Crystal, Symmetry, System, Method, Remark, Formation energy [eV atom⁻¹], experiment
ordered InGa0.5Al0.5S3, R3, -, PBE, doubtful: it includes the strain energy of another functional's geometry, -0.63, -
Cr3Fe3Sn2, P-6m2, -, PBEsol, -, 0.16, -
ordered AlAs0.5Sb0.5, Ima2, -, PBEsol, -, -0.24, -
Sr2HfPbO6, P4/mmm, -, PBEsol, -, -2.59, -
In2Cd3SnO8, Cm, -, PBEsol, -, -1.36, -
MgSnO2, P4mm, -, SevenNet-l3i5 (machine-learned potential), doubtful: it includes the strain energy of another functional's geometry, -1.76, -
ordered Al0.5Ga0.5N, C2/m, -, LDA, -, -0.77, -
Mg7S6Se, Imm2, -, LDA, -, -1.40, -
ordered In0.5Ga0.5As0.5Sb0.5, Pmn21, -, PBEsol, -, -0.14, -
HfPtSe3Te, P3m1, -, PBE+D3(BJ), -, -0.82, -
Mg3SeTe2, C222, -, PBE, -, -0.89, -
Ba2NbPbO6, P4/mmm, -, vdW-DF-C09, -, -2.65, -
γ-molybdenum monocarbide, P-6m2, -, BLYP, -, -0.22, "formation enthalpy = -8.4 kJ/mol, or -0.0435 eV/atom (simple hexagonal, 298 K)"
SrCuOTe, Cmcm, -, MACE-MPA-0 (machine-learned potential), doubtful: it relaxed to a cell whose proportions differ from the given one's by over 8%, -1.16, -
zinc dichloride, -, sheet, PBE, -, -1.16, -
Ga3AlAs3Sb, Pm, -, PBE, doubtful: it includes the strain energy of another functional's geometry, -0.29, -
ordered W0.5Mo0.5STe, P-6m2, -, PBE+D3(BJ), -, -0.46, -
ordered CuSe0.5Te0.5, -, sheet, MACE-MPA-0 (machine-learned potential), -, -0.09, -
ordered Ta0.25Nb0.75S2, R3m, -, MACE-MPA-0 (machine-learned potential), doubtful: it includes the strain energy of another functional's geometry, -1.03, -
ordered In1.5Ga0.5Se3, R3, -, SCAN, doubtful: it includes the strain energy of another functional's geometry, -0.53, -
V2TaCrC4, C2/m, -, r2SCAN, doubtful: it includes the strain energy of another functional's geometry, -0.45, -
FeGaAlO4, Imma, -, PBE+U, -, -2.43, -
hafnium disilicide, I4/mmm, -, MACE-MPA-0 (machine-learned potential), -, -0.32, -
YLuAl2O6, I-42m, -, MACE-MPA-0 (machine-learned potential), -, -3.42, -
MgZn2O3, P3m1, -, r2SCAN, -, -2.04, -
NaTa3O8, Pmmn, -, PBEsol, -, -2.79, -
NbSeTe, P3m1, -, PBE+D3(BJ), -, -0.65, -
CdSbTe3, C2/m, -, PBE+D3(BJ), -, 0.02, -
NbSTe, P-6m2, "P-6m2 ordering, 5% unlike pairs", PET-MAD-S 1.6 (machine-learned potential), doubtful: it includes the strain energy of another functional's geometry, -0.83, -
KLiSe2, P63/mmc, -, PET-OMat-S (machine-learned potential), -, -0.79, -
NaCuTe, P4/nmm, -, r2SCAN, -, -0.58, -
Sr2FeSO6, Fm-3m, -, PBE, doubtful: it includes the strain energy of another functional's geometry, -1.77, -